clean (111) facet of Cu, reaction CoCp2 → Co(C5H5)* + C5H5* (CoCp2 = bis(cyclopentadienyl)cobalt) at a full inhibitor layer of butanethiol (bound by BuSH → C4H9S* + ½ H2; 6.1 per nm²), less one molecule per cell,, 1.48 nm² periodic slab, gas held at 10 Pa by transition-state theory on rev-vdW-DF2//r²SCAN+rVV10 (remark: not checked against measurements; a surface atom is drawn up, over an unknown barrier; from a constrained structure, not a true saddle; the final products' energy is unknown; with estimated vibrations) -> log10 of the site-normalized net reaction rate in s⁻¹ at 150 °C, with competing channels neglected -42.7, log10 of the site-normalized net reaction rate in s⁻¹ at 250 °C, with competing channels neglected -34.5, log10 of the site-normalized net reaction rate in s⁻¹ at 350 °C, with competing channels neglected -28.9
otherwise H-passivated 4H-SiC(0001) surface with bilayer-high steps, reaction SiH2(g) + CH3* → CH2(SiH3)* (insertion in a surface bond) at a surface C atom at a step's edge, C-H at a neighbouring site, 2.62 nm² periodic surface cell by r²SCAN+rVV10 -> TS distance between the Si and C atoms that become bonded 2.38 Å, TS distance between the Si and H atoms that become bonded 1.51 Å, d(C–H) at the TS (bond cleaved) 1.65 Å, lower bound on the imaginary frequency of the transition state 1040 cm^-1
gas-phase dissociation Zr(NEtMe)4⁻ → Zr(NEtMe)3⁻ + NEtMe by ωB97M-V//ωB97X-D3(BJ) (remark: not checked against measurements; more diffuse functions might bind the anion more; the ion is at best metastable) -> 0 K dissociation energy 3.42 eV
iridium (Ir) (space group No. 225), self-supporting film (orientation (100), thickness 1.35 nm), 7 monolayers by RPBE on rescaled r²SCAN geometries -> N(EF) 1.09 states/(eV atom)
reaction Ti(C6H6)2(g) + Al(CH3)3(g) + 39/2 H2(g) → TiAl(s) + 15 CH4(g) by ωB97M-V with measured sublimation enthalpies and rev-vdW-DF2's formation energy of the solid (remark: this method missed its lab check) -> reaction enthalpy at 298 K -14.88 eV
a-In–Ga–Zn–O with cation ratio In:Ga:Zn = 3:1:1, O atom (neighbours Ga at 1.83 Å (which has 4 O), Zn at 2.02 Å (4 O), In at 2.22 Å (5 O), In at 2.41 Å (6 O); 3.08 Å from the defect) at an O vacancy (charge +2; the missing O was bonded to 2 In, 1 Ga and 1 Zn; nearest metals Zn at 2.1 Å, In at 2.5 Å, In at 2.5 Å, Ga at 2.7 Å and In at 3.5 Å) by LAK on r²SCAN geometries (remark: such values missed their lab check; a learned potential made the glass; includes a lasting rearrangement of the glass) -> nuclear quadrupole coupling constant C_Q of ¹⁷O -3.54 MHz, η (EFG) 0.58
pseudomorphic Re on Mo(110), 2 monolayers by r²SCAN+rVV10 -> electronic work function (EWF) 4.93 eV, minimum first-layer–substrate Mo distance 2.70 Å, mean Bader charge per first-layer atom -0.11 e, unsigned Hirshfeld spin moment per atom in the outermost layer 0.00 μB, surface d-band center vs. EF, top layer -0.69 eV
x = 1.75 composition of a-SiOₓ modeled by Si₄₀O₇₀, one H2 molecule, energetically preferred site in one glass model, centered 3.08 Å from the nearest atom of the unperturbed network, closest approach H–O at 2.73 Å by rev-vdW-DF2 on r²SCAN+rVV10 geometries (remark: not checked against measurements; the glass is a bond-switching model) -> dissolution energy (referenced to the free gas, negative if favorable) -0.14 eV
wurtzite AlN (space group P63mc), Bi on Al's site by HSE06 hybrid DFT -> E_ZPL (electron capture, initial charge +1) 2.98 eV, reorganization energy for electron capture by the q = +1 defect 0.71 eV, average phonon energy for electron capture in charge state +1 83 meV, lower bound on the HR factor for electron capture at charge +1 8.6, configuration-coordinate crossing-point barrier for electron capture by the +1 charge state 1.79 eV, emission peak energy for radiative electron capture in charge state +1 2.26 eV
Zr + Ag system (two neutral atoms in free space), lowest potential curve found, separated-atom asymptote set to zero by scalar-relativistic MP2 (remark: not checked against measurements) -> interaction energy ΔE_int at 1.5 Å 21.45 eV, interaction energy ΔE_int at 1.6 Å 13.60 eV, interaction energy ΔE_int at 1.8 Å 5.102 eV, interaction energy ΔE_int at 2 Å 1.290 eV, interaction energy ΔE_int at 2.2 Å -0.521 eV, interaction energy ΔE_int at 2.4 Å -1.357 eV
reaction Al(CH3CH(CH2)CH3)2(Cp)* → Al(CH3CH(CH2)CH3)2* + (Cp)* on Al-terminated θ-CuAl2(001) by harmonic transition-state theory on optB88-vdW//rev-vdW-DF2 (remark: the same calculation in rev-vdW-DF2 missed its lab check on barriers; an earlier saddle may be higher; no saddle was found on the path) -> decadic logarithm of the forward rate coefficient in s⁻¹ at 200 °C 13.0, decadic logarithm of the forward rate coefficient in s⁻¹ at 300 °C 13.1, decadic logarithm of the forward rate coefficient in s⁻¹ at 400 °C 13.1, log10 of the backward rate constant in site⁻¹ s⁻¹ at 300 °C and unit coverages 8.7, log10 of the reactive sticking coefficient at 300 °C 0.0
amorphous Si3N4 with 4.3 NH2 and 4.3 NH per nm², reaction N-H* + HfCp(NMe2)3 → N-Hf(C5H5)(NMe2)2* + HNMe2 (HfCp(NMe2)3 = (cyclopentadienyl)tris(dimethylamido)hafnium) at a full inhibitor layer of pivalic acid (bound by tBuCOOH + NH2* → C5H9O2* + NH3; 3.4 per nm²), less one molecule per cell,, 1.16 nm² cell by optB88-vdW//r²SCAN+rVV10 (remark: not checked against measurements; from a constrained structure, not a true saddle; its edge-sharing tetrahedra may be unusually reactive; one patch of a glass that a learned potential made; the slab has a lower form) -> apparent barrier (transition state vs. separated reactants) 2.84 eV, Ea from the adsorbed state 3.99 eV, TS energy on the inhibited surface relative to that on the uninhibited surface, each at its best site 3.45 eV